crystal; space group; system; method; result
β-Ga₂O₃; #12; Fe on the Ga site paired with a H interstitial, charge +1, spin 5/2, on the Ga site with 6 O at a mean 2.00 Å, about Cs symmetry, nucleus: Ga with 4 O at 1.83 to 1.85 Å, 3.31 Å from the atom with the most spin, mean of 2 alike; r2SCAN on HSE06 geometries; "nuclear quadrupole coupling constant (NQCC) of gallium-69 14.6 MHz; spin density integrated over the atom's Voronoi cell 0.007 electrons"
wurtzite GaN; -; Li on the Ga site, charge 0, spin 1, about Cs symmetry, nucleus: Ga with 4 N at 1.89 to 1.97 Å, 3.86 Å from the atom with the most spin, mean of 2 alike; HSE06; "nuclear quadrupole coupling constant (NQCC) of gallium-69 -17.9 MHz; quadrupole asymmetry parameter 0.34; spin density integrated over the atom's Voronoi cell -0.002 electrons; integrated s spin density inside the atomic PAW sphere -0.001 electrons; p-orbital spin population in the atom's PAW sphere -0.001 electrons"
ZnGaInO₄; #10; Al on the Zn site paired with the In vacancy, Ga and Zn ordered in rows, charge -1, spin 1/2, on the In site with 6 O at a mean 2.19 Å, about Cs symmetry, nucleus: Ga with 5 O at 1.87 to 2.17 Å, 3.7 Å from the atom with the most spin, mean of 2 alike; DD-PBE0 on HSE06 geometries; "nuclear quadrupole coupling constant (NQCC) of gallium-69 9.53 MHz; spin density integrated over the atom's Voronoi cell -0.001 electrons"